Computed values

trigonal Pd4Se7S in P3m1
functional: LDA
remark: doubtful: it includes the strain energy of another functional's geometry
formation energy referenced to the P-3m1 phases of PdSe2 and PdS2: 1.643 meV/atom

PdSeS in P3m1
functional: vdW-DF-C09
remark: doubtful: it includes the strain energy of another functional's geometry
formation energy referenced to the P-3m1 phases of PdSe2 and PdS2: 6.823 meV/atom